Calculated properties

HSE06 on r2SCAN geometries predicts that an O atom (bonded to 4 In; 3.19 Å from the defect) at an O vacancy holding one H (charge -1; as H on metal; the missing O was bonded to 3 In; nearest metals In at 1.5 Å, In at 2.1 Å, In at 2.4 Å, Zn at 2.4 Å and In at 3.6 Å) in In-Zn-O in the amorphous phase (In:Zn at. ratio 2:1) (remark: such values missed their lab check; a learned potential made the glass; it may ionize in a larger cell; metals trap two of the electrons, and in HSE06 such forms are almost never as stable as charge +1; includes a lasting rearrangement of the glass) has a NQCC C_Q for ¹⁷O of -1.84 MHz.
r2SCAN+rVV10 predicts that the reaction H2S(g) → S(surface) + H2(g) on bare Mo(100) following sulfur adsorption, 5.1 × 10¹⁴ cm⁻² S added (cell area 0.79 nm²) (remark: this method missed its lab check; r2SCAN+rVV10's magnetism here may be an artefact) has a mean differential reaction energy over the range from zero to this coverage of -3.73 eV.